First-principles data

Rh(Me-amd)(CO)₂ + N₂H₄ → Rh(Me-amd)(NH₂)₂(CO)₂ oxidative addition in the gas phase, Me-amd: N,N'-dimethylacetamidinate
functional: r2SCAN-D4//ωB97X-D3(BJ)
remark: the same calculation in ωB97M-V missed its lab check on transition metals' reaction enthalpies
reaction enthalpy at 298 K: -17.3 kJ/mol

monoclinic zirconium dioxide, Al–H complex (Al_Zr–Hᵢ), charge -1, spin 1/2, about C1 symmetry, nucleus: Zr with 7 O at 2.07 to 2.32 Å, 3.32 Å from the atom with the most spin
functional: HSE06 hybrid DFT
remark: hardly checked against measurements for such a metal; this charge is never the stable one; much of the isotropic part may be the PAW potential's error; the isotropic part is numerically unsure by about 3 MHz; the orbital term is left out, and may be large; the isotropic part lacks core polarization
principal ⁹¹Zr hyperfine value (smallest in size): 9.15 MHz
principal ⁹¹Zr hyperfine value (middle in size): 14.4 MHz
principal ⁹¹Zr hyperfine value (largest in size): 17.3 MHz

clean AlN(0001)-2×2 with Al adatoms, reaction Si2H6(g) → SiH3* + SiH3* (dissociative adsorption; SiH3 goes to the Al adatom and SiH3 to the Al rest atom) at an adatom and the nearest rest atom (bare Al and bare Al), 1.00 nm² cell
functional: r2SCAN+rVV10
remark: this method missed its lab check on barriers; one fragment hasn't reached its own site; other bonds change too; the product isn't quite the equation's; the saddle may be that of another motion
reverse barrier: 1.06 eV

α-quartz GeO2 (P3121), Gd on Ge's site, with the pure elements as reservoirs
functional: HSE06 hybrid DFT
remark: the guest's 4f shell is frozen; not checked against measurements
formation energy with Fermi level in mid gap: -1.56 eV
most stable charge with Fermi level in mid gap: -1 e
formation energy with Fermi level at valence band top (charge +3): -5.21 eV
formation energy with Fermi level at valence band top (charge +2): -4.54 eV
formation energy with Fermi level at valence band top (charge +1): -2.77 eV
formation energy with Fermi level at valence band top (charge -1): 1.23 eV